Calculated properties

zincblende silicon carbide, Pb(C) defect, electrically neutral, 1x10^20 defects/cc by r2SCAN + T-matrix and Boltzmann transport (remark: this method missed its lab check) → mean phonon-defect scattering rate from the force-constant change alone (2 THz) 0.10 ns⁻¹, mean phonon-defect scattering rate from the force-constant change alone (3 THz) 0.58 ns⁻¹, mean phonon-defect scattering rate from the force-constant change alone (4 THz) 2.3 ns⁻¹, mean phonon-defect scattering rate from the force-constant change alone (6 THz) 25 ns⁻¹, mean phonon-defect scattering rate from the force-constant change alone (8 THz) 200 ns⁻¹, mean phonon-defect scattering rate from the force-constant change alone (12 THz) 110 ns⁻¹